DFT results

formula	space group	case	functional	remark	result
Ta2MoCo	Fm-3m, no. 225	(110) facet, 6.7 Å film	rev-vdW-DF2	-	electron work function 4.84 eV
thiogallate-type CdAl2S4	-	neutral Al monovacancy (VAl) (site 1 of 2), 35-atom cell, from the pure elements	PBEsol	-	formation energy E_f 5.65 eV
SnPtSe4	P2/m	sheet, 4 layers	optB88-vdW	-	ionization potential (IP) 5.48 eV
Sb4Se3Te3	Pm, no. 6	sheet, 3 layers	PBE+D3(BJ)	-	nearest-neighbor distance averaged over all atoms 2.879 angstrom; separation of the outermost nuclei along the surface normal 26.78 angstrom; average layer-to-layer distance 9.728 angstrom
KMo2AgC2	P-6m2	(11-20) surface, 9.3 Å film	PBEsol	-	electron work function 2.74 eV
WSeTe	-	neutral Se-on-Te antisite (SeTe) in a sheet, under +1.2% of biaxial strain in its plane, 36-atom cell	HSE06@PBE	-	theoretical largest spacing between adjacent energy levels near the Fermi level 1.853 eV; theoretical highest occupied to lowest unoccupied eigenvalue gap 1.853 eV
In2Ga2AsSb3	P1, no. 1	Cd dopant on a Ga site (CdGa) (next to 4 Sb), 1 in 8	SevenNet-l3i5 (machine-learned potential)	-	substitutional energy 0.11 eV
Na4AgCl5	Immm, no. 71	(100) facet, 6.0 Å film	PBE	-	nearest-neighbor distance averaged over all atoms 2.765 angstrom; film thickness t from the outermost nuclear positions 4.031 angstrom; separation of the closest pair of atoms 2.676 angstrom
NbCo6Ge6	P6/mmm	(10-11) surface, 7.5 Å film	PBEsol	-	electron work function 4.90 eV
Co3NiSi8	P-1	-	PBEsol	-	lattice parameter a 3.765 angstrom; unit-cell edge length b 6.515 angstrom; c lattice constant 6.516 angstrom
ThGeTe	I4/mmm, no. 139	-	r2SCAN	doubtful	electronic density of states near the Fermi level (within about 0.4 eV) 0.209 states/eV per atom
Hf2MoWO10	Cm, no. 8	-	PBEsol	-	hole eff. mass (directional harmonic avg.) 2.019 m_e; formation energy referenced to the Pm phases of HfWO5 and HfMoO5 1.241 meV atom⁻¹
Zr3TiO8	Fmm2	N substituting for O (3-fold site), 1 in 16	r2SCAN	-	net spin magnetization integrated over the cell 1 μ_B
Bi4Sb2Se3Te6	Cm, no. 8	sheet, 1 layer	PET-OMAD-S+D3(BJ) (machine-learned potential)	-	cleaving energy 0.70 J/m2
TiW2	Fmmm, no. 69	(001) facet, 13.3 Å film	LDA	-	theoretical bandgap 0.00 eV
wolframite-type ScTaO4	P2/c, no. 13	(001) facet, 10.1 Å film	HSE03	-	theoretical bandgap 4.55 eV